Computed values

DFT-HSE06 run on HgCd2Sn2Te5 (space group Imm2) finished: computed energy gap = 0.00 eV
DFT-PBEsol run on La3O2S (space group P-3m1), on the lattice of La3N2S finished: computed energy gap = 0.00 eV
DFT-HSE06 run on Li2SrPbBi2 (space group P-3m1) finished: computed energy gap = 0.34 eV
HISS run on Na2MnSnI6 (space group R3) finished: computed energy gap = 2.88 eV
HISS run on SrTiO3 (space group P21/m), +3% uniaxial strain along [001], other dimensions held finished: computed energy gap = 6.53 eV; vs measured: unstrained SrTiO3 (Pm-3m): band gap 3.2 eV (298 K)
DD-r²SCANH run on anatase-type ZrO2 (space group I41/amd) finished: computed energy gap = 6.66 eV; vs measured: ZrO2 (phase not stated): band gap 5.8 eV (indirect)
DFT-PBEsol run on AlN (space group R3m), at 7.5 GPa finished: computed energy gap = 3.74 eV; vs measured: AlN (P63mc) at ambient pressure: band gap 6.0 eV (direct)
DFT-HSE06 run on Cs4Au2BiSb (space group Amm2) finished: computed energy gap = 1.52 eV
DFT-PBEsol run on MgIr2Sn2 (space group P-3m1), -1.5% biaxial strain in the (11-20) plane finished: computed energy gap = 0.00 eV
AM05 run on AgCuF6 (space group R-3), -1.2% biaxial strain in the (11-20) plane (remark: doubtful: a missing or small moment may come from starting with too little spin, or none) finished: computed energy gap = 0.00 eV
DFT-HSE06 run on La3NOS2 (space group C2/m), +1.5% shear strain between [100] and [010] finished: computed energy gap = 2.93 eV
r²SCAN0 run on Mg2Al2S2Se3 (space group P-3m1), -4.5% uniaxial strain along [1-100] finished: computed energy gap = 2.84 eV
DFT-HSE06 run on NbTiGe2 (space group P2/m) finished: computed energy gap = 0.00 eV
DFT-PBEsol run on 6H-SiC, at 7.5 GPa finished: computed energy gap = 1.90 eV; vs measured: SiC (6H, P63mc) at ambient pressure: band gap 3.0 eV (300 K)
DSH+SOC run on ZrCoBi (space group F-43m), +2% uniaxial strain along [110], other dimensions held finished: computed energy gap = 0.70 eV
HSE03 run on Na2YScS4 (space group P-3m1) finished: computed energy gap = 2.71 eV